r²SCAN predicts that the (010) face of InGaSnO5 (Pnma) has a surface energy of 0.9 J/m^2.
r²SCAN gives the (111) face of La3Ge5 (Fdd2) a surface energy of 0.9 J/m^2.
r²SCAN+rVV10 predicts that the (001) surface of MgGa(HAsO4)(AsO4)·2H2O (P21) has a surface energy of 0.7 J/m^2.
r²SCAN predicts that the (01-15) surface of Zr2Al4C5 (R-3m) has a surface energy of 1.7 J/m^2.
r²SCAN gives the (010) face of AgIn8(PF6)7F6 (P1) a surface energy of 0.1 J/m^2.
r²SCAN predicts that the (10-10) face of Sr2Pd12Ga7 (P-6) has a surface energy of 1.1 J/m^2.
r²SCAN gives the (001) face of Bi11AsF36 (C2) (remark: perhaps lowered by a distortion) a surface energy of 0.4 J/m^2.
r²SCAN predicts that the (201) surface of epsilon-FeSi (P213) has a surface energy of 2.1 J/m^2.
r²SCAN predicts that the (111) face of MnAl2Ge (Cmcm) has a surface energy of 1.2 J/m^2.
PBEsol gives the (11-21) surface of Pd2Si (P-62m) a surface energy of 1.6 J/m^2.
r²SCAN predicts that the (111) face of Sr2MgGe2O7 melilite has a surface energy of 1.1 J/m^2.
r²SCAN+rVV10 gives the (11-1) face of monoclinic double perovskite Sr2YbNbO6 a surface energy of 1.4 J/m^2.
r²SCAN predicts that the (001) face of Ta18MoGe11 (C2) has a surface energy of 1.8 J/m^2.
r²SCAN predicts that the (101) face of ScPtGe (Pnma) has a surface energy of 1.4 J/m^2.
PBEsol predicts that the (110) face of V5GeSi2 (I4/mcm) has a surface energy of 2.7 J/m^2.
r²SCAN gives the (010) face of BiTa3Nb8O28F4 (Cmmm) a surface energy of 0.7 J/m^2.
r²SCAN predicts that the (11-23) surface of Mg3MnNi8 (R3m) has a surface energy of 1.9 J/m^2.
r²SCAN+rVV10 gives the (100) surface of ZrSiO4 (I41/amd) a surface energy of 1.3 J/m^2.
r²SCAN gives the (21-30) surface of Mn6Si2B (P-62m) a surface energy of 2.1 J/m^2.
r²SCAN predicts that the (010) face of Mg2CdZn2Se5 (Imm2) has a surface energy of 0.4 J/m^2.
r²SCAN predicts that the (121) surface of Sr8Al11SbO24Se2 (P-4) (remark: may be polar) has a surface energy of 1.1 J/m^2.
r²SCAN predicts that the (011) surface of SnC6P2H18Cl4 (P21/c) has a surface energy of 0.1 J/m^2.
r²SCAN predicts that the (10-16) surface of Zr2TiN (P63/mmc) has a surface energy of 2.0 J/m^2.
r²SCAN predicts that the (112) face of DyCu2Ge2 (I4/mmm) has a surface energy of 1.3 J/m^2.
r²SCAN+U+rVV10 gives the (31-1) face of In2V2O7 (C2/m) a surface energy of 1.1 J/m^2.
r²SCAN+rVV10 predicts that the (114) face of LiGaSnSe4 (I-4) has a surface energy of 0.6 J/m^2.
r²SCAN gives the (11-1) face of Zr3TiMo8O32 (C2) a surface energy of 0.6 J/m^2.
r²SCAN gives the (12-31) face of Zr4Ti3 (P63/m) a surface energy of 1.9 J/m^2.
r²SCAN+rVV10 gives the (201) surface of α-BaZn2As2 (Pnma) a surface energy of 0.8 J/m^2.
r²SCAN gives the (11-22) face of Er2Zr3Sn4 (P63/mcm) a surface energy of 1.1 J/m^2.
r²SCAN gives the (2-1-12) face of Ti6ON2 (P-31m) a surface energy of 2.3 J/m^2.
r²SCAN+rVV10 predicts that the (20-1) face of PdRu2Nb4Te12 (C2/m) has a surface energy of 0.2 J/m^2.